Computed values

## solid Cu4(C3H5O2)4 (C3H5O2 has SMILES CCC(=O)[O-]), molecular crystal, space group P-1, 2 formula units per primitive cell, an ordered model of a disordered crystal
rev-vdW-DF2 results
remark: the crystal's bond lengths may be wrong, to judge by measurements
shortest intermolecular d(Cu···Cu): 3.36 Å